Simulation summary

Task: estimate the r2SCAN ΔSCF on r2SCAN+rVV10 geometries result for a C atom (in a molecule with no bond to the surface; bonded to 2 H and 2 C) of intact adsorbed EtCOOH on β-Si3N4(0001) surface with 6.0 NH2 and 6.0 NH groups per nm² (θ = 0.67 nm⁻²) (remark: its lab check passed, but had no case like this).
Answer: core-level C 1s binding energy (from the vacuum level of the adsorbate-free surface, calibrated to one measured line) 289.57 eV

Q: What does r2SCAN ΔSCF on r2SCAN+rVV10 geometries give for a C atom (bonded to 3 H and Al, and to Hf of the surface) of intact adsorbed AlHMe2 on OH-terminated m-HfO2(-111) (terminal OH: 2.3 nm⁻², bridging OH: 2.3 nm⁻²) (θ = 0.76 nm⁻²) (remark: its lab check passed, but had no case like this; a bond of the surface opens)?
A: The core-level C 1s binding energy (from the vacuum level of the adsorbate-free surface, calibrated to one measured line) is 288.24 eV.

Q: What does HSE06 ΔSCF on r2SCAN+rVV10 geometries give for a C atom (in C2H7GaNO; bonded to 3 H and N; one of 2 alike) of the adsorbed product of the step O-Ga(NMe2)2* + H2O → O-Ga(NMe2)(OH)* + HNMe2 (earlier: Ga(NMe2)3 monomer binds at O-H and loses NMe2 as HNMe2) on (0001) face of wurtzite-structure ZnO after hydroxylation, carrying 5.6 OH bridges per nm² (θ = 0.92 nm⁻²) (remark: its lab check passed, but had no case like this; the slab has an unscreened polarization field; the slab's own field lowers the top's lines by roughly 0.2 eV against the substrate's; the product may have lower forms)?
A: The core-level C 1s binding energy (from the vacuum level of the adsorbate-free surface, calibrated to one measured line) is 288.87 eV.

Task: estimate the PBEsol ΔSCF on r2SCAN+rVV10 geometries result for a C atom (bonded to 2 H, and to O and Si of the surface) of intact adsorbed CH2 on α-quartz SiO2(0001) with a geminal silanol density of 9.7 nm⁻² (θ = 0.70 nm⁻²) (remark: its lab check passed, but had no case like this; at best metastable, as a reacted form is lower).
Answer: core-level C 1s binding energy (from the vacuum level of the adsorbate-free surface, calibrated to one measured line) 291.56 eV

Task: estimate the r2SCAN ΔSCF on r2SCAN+rVV10 geometries result for a C atom (in C9H21O3Ti; bonded to H, O and 2 C; one of 3 alike) of reacted Ti(OiPr)4 (split into C9H21O3Ti (on O and Zr) and C3H7O (on Zr)) on pristine monoclinic ZrO2(-111) (θ = 0.56 nm⁻²) (remark: its lab check passed, but had no case like this; other products may be lower).
Answer: core-level C 1s binding energy (from the vacuum level of the adsorbate-free surface, calibrated to one measured line) 291.56 eV